Calculated properties

TaVO5 (P2_1/c), Co_Ta defect, Wyckoff position 4e at (0.06, 0.25, 0.36); r2SCAN with HSE06 band edges; unpaired electron number in the q = +3 state 5; unpaired electron number in the q = -1 state 1; unpaired electron number in the q = -2 state 0.00; unpaired electron number in the q = -3 state 3
Ba2OTe (P4/nmm), K_Ba defect, 2a site at (0.75, 0.25, 0); r2SCAN+rVV10 with HSE06 band edges (remark: further charges may be stable); unpaired electron number in the q = 0 state 1; unpaired electron number in the q = -1 state 0.00
PdGeO4 (C2/m), V_Ge defect; r2SCAN+rVV10 with HSE06 band edges; unpaired electron number in the q = +2 state 0.00; unpaired electron number in the q = +1 state 1; unpaired electron number in the q = -3 state 1
3R-WS2 (R3m), Re on W's site; r2SCAN+rVV10 with HSE06 band edges; unpaired electron number in the q = +1 state 0.00; unpaired electron number in the q = 0 state 1; unpaired electron number in the q = -1 state 0.00